First-principles data

Crystal	System	Method	Remark	Result
monoclinic (P21/c) ZrO2 with Ca on 3.12% of the cation sites and compensating vacancies on 1.56% of the O sites	clamped to the polar phase's (001) plane at +3% biaxial strain, in its own lowest orientation, one quasi-random Zr31CaO63 cell	DFT (LDA)	not checked against measurements	mean static dielectric constant at fixed strain 19.5; static relative permittivity perpendicular to the film, strain fixed, long and twofold axes in-plane 21.4; mean high-frequency relative permittivity 5.19; ε_min^S (static, smallest principal value) 16.7; intermediate principal component of the static permittivity tensor (clamped) 20.4; highest principal static k value at fixed strain 21.4
monoclinic (P21/c) Hf0.5Zr0.5O2 where Gd and Ce occupy 12.5% and 6.25% of the cation sites and compensating vacancies occupy 3.12% of the O sites	zero pressure, one Hf13Zr13Gd4Ce2O62 SQS	r²SCAN+rVV10	-	mean static dielectric constant at fixed strain 19.4; ε_min^S (static, smallest principal value) 17.1; intermediate principal component of the static permittivity tensor (clamped) 19.8; highest principal static k value at fixed strain 21.3
a (001) superlattice of anatase TiO2 and GeO2	2 and 2 cation planes in turn, stress-free, space group P21/m, the ideal anatase cell's axes a ≤ b, single domain at 0 K and fixed strain	DFT (PBEsol)	the same calculation in r2SCAN+rVV10 missed its lab check	Tr(ε_static)/3 20.7; total (electronic + ionic) out-of-plane dielectric constant 13.2; static dielectric tensor component εaa 20.7; static permittivity εb 28.1; total (ionic + electronic) dielectric constant in the c direction 13.2
defective monoclinic Hf0.5Zr0.5O2 (P21/c) containing non-charge-compensated O vacancies, 1.56% of O sites	zero pressure, one Hf16Zr16O63 SQS	hybrid DFT (HSE06)	not checked against measurements	mean static dielectric constant at fixed strain 18.0; mean high-frequency relative permittivity 4.54; ε_min^S (static, smallest principal value) 15.1; intermediate principal component of the static permittivity tensor (clamped) 18.5; highest principal static k value at fixed strain 20.4
Gd-substituted m-phase Hf0.5Zr0.5O2 (P21/c) with a Gd cation fraction of 12.5% and a compensating O-vacancy fraction of 3.12%	zero pressure, one Hf14Zr14Gd4O62 SQS	hybrid DFT (HSE06)	-	mean static dielectric constant at fixed strain 18.2; ε_min^S (static, smallest principal value) 15.9; intermediate principal component of the static permittivity tensor (clamped) 18.6; highest principal static k value at fixed strain 20.2
Pca2₁ ZrO2 with 6.25% Ge on the cation sites	zero pressure, one Zr30Ge2O64 SQS	hybrid DFT (HSE06)	-	mean static dielectric constant at fixed strain 27.1; static relative permittivity εr along the long axis a at constant strain 20.3; static dielectric constant along b at fixed strain 30.3; static dielectric constant along the polar c axis at fixed strain 30.8
TiO2 (anatase, 8 f.u. cell, 4 Ge in place of Ti)	one quasirandom arrangement, sp. gr. P2221, ideal anatase axes labeled so that a ≤ b, monodomain at T = 0 K, cell parameters fixed at zero-stress values	DFT (LDA)	the same calculation in r2SCAN+rVV10 missed its lab check	Tr(ε_static)/3 19.1; static dielectric tensor component εaa 21.6; static permittivity εb 21.6; total (ionic + electronic) dielectric constant in the c direction 14.2
tetragonal (P42/nmc) ZrO2 with Y on 12.5% of the cation sites and compensating vacancies on 3.12% of the O sites, with the dopants filling adjacent cation planes in turn, normal to the polar phase's a axis	Zr28Y4O62 cell at its equilibrium lattice parameters	DFT (r2SCAN)	the same calculation in r2SCAN+rVV10 missed its lab check; the tetragonal cell is distorted, and is tetragonal only on average	mean static dielectric constant at fixed strain 41.9; ε_min^S (static, smallest principal value) 24.3; intermediate principal component of the static permittivity tensor (clamped) 38.4; highest principal static k value at fixed strain 63.1
polar orthorhombic (Pca21) Hf0.5Zr0.5O2 with Ba on 3.12% of the cation sites and compensating vacancies on 1.56% of the O sites	(001) film at -3% biaxial strain, one quasi-random Zr16Hf15BaO63 cell	r²SCAN+rVV10	not checked against measurements	mean static dielectric constant at fixed strain 21.4; film k value (static, out-of-plane, fixed strain) 24.6; mean high-frequency relative permittivity 4.91; static relative permittivity εr along the long axis a at constant strain 18.5; static dielectric constant along b at fixed strain 21.2; static dielectric constant along the polar c axis at fixed strain 24.6
Al,Gd-codoped t-ZrO2 (P42/nmc) with 6.25% Al and 6.25% Gd on the cation sublattice and 3.12% of O sites vacant for charge compensation	zero pressure, one Zr28Al2Gd2O62 SQS	hybrid DFT (HSE06)	the same calculation in r2SCAN+rVV10 missed its lab check	mean static dielectric constant at fixed strain 33.5; ε_min^S (static, smallest principal value) 28.2; intermediate principal component of the static permittivity tensor (clamped) 30.7; highest principal static k value at fixed strain 41.4
tetragonal (P42/nmc) HfO2:La with La at a cation-site fraction of 6.25% and compensating V_O at an O-site fraction of 1.56%	Hf30La2O63 SQS supercell, one configuration, matched to the polar phase's (111) plane at 0% biaxial strain, own lowest-energy orientation	DFT (r2SCAN)	the same calculation in r2SCAN+rVV10 missed its lab check; the tetragonal cell is distorted, and is tetragonal only on average	mean static dielectric constant at fixed strain 32.9; static permittivity normal to the film at fixed strain, with its fourfold axis at about 55° to the film's normal 33.9; ε_min^S (static, smallest principal value) 23.7; intermediate principal component of the static permittivity tensor (clamped) 31.2; highest principal static k value at fixed strain 43.7
polar orthorhombic ZrO2 (space group Pca2_1) with 6.25% of the cations replaced by Y and 6.25% by Nb	(001) thin film under +2% biaxial strain, one quasirandom Zr28Y2Nb2O64 supercell	DFT (LDA)	not checked against measurements	mean static dielectric constant at fixed strain 27.7; film k value (static, out-of-plane, fixed strain) 28.2; mean high-frequency relative permittivity 5.54; static relative permittivity εr along the long axis a at constant strain 23.3; static dielectric constant along b at fixed strain 31.6; static dielectric constant along the polar c axis at fixed strain 28.2